Calculated properties

formula  case  theory  remark  result
2×1-reconstructed Ge(100) with both atoms of each dimer terminated by one H apiece  reaction Ge-H* + GeH4 → Ge-GeH3* + H2, 1.28 nm² surface unit cell  r2SCAN+rVV10  this method missed its lab check on barriers; other bonds change too  activation barrier from the adsorbed state 1.84 eV; E_TS − E(separated reactants) 1.63 eV
InGaZnO4 in a low-density amorphous state at 5.53 g/cm³  Zn atom (bonded to 4 O at 1.88 to 2.02 Å), no defects, quench #6  DFT (r2SCAN)  such values missed their lab check; a learned potential made the glass  ⁶⁷Zn NMR quadrupolar coupling parameter C_Q 25.2 MHz; quadrupole asymmetry parameter η 0.56
amorphous indium gallium zinc oxide with an atomic ratio of In:Ga:Zn = 3:1:1  Zn atom (bonded to 4 O and 1 H; to 5 O without the defect; 1.87 Å from the defect) at an O vacancy holding two H (charge 0; as two H on metals; the missing O was bonded to 1 In and 3 Zn; nearest metals Zn at 1.9 Å, Zn at 2.1 Å, In at 2.1 Å, Zn at 2.8 Å and Zn at 3.3 Å)  DFT (r2SCAN)  not checked against measurements; a learned potential made the glass; with the core hole its sign may differ  initial-state ΔBE(Zn 1s) vs. the Zn mean in the defect-free film 0.51 eV; ΔE_B(Zn 1s, initial state) with respect to the same site in the defect-free cell 0.47 eV
amorphous gallium zinc oxide with an atomic Ga:Zn ratio of 1:2  O atom (neighbours Zn at 1.90 Å (which has 4 O), Ga at 1.97 Å (5 O), Zn at 2.02 Å (4 O), Zn at 2.24 Å (4 O)), no defects, quench #2  r2SCAN ΔSCF  not checked against measurements; a learned potential made the glass  O 1s core-level shift (CLS) from the mean O binding energy in the pristine film 0.22 eV